First-principles data

## triclinic Br5IInNa2Y [P1]
LDA results
remark: doubtful: it includes the strain energy of another functional's geometry
ΔH_f: -1.7 eV per atom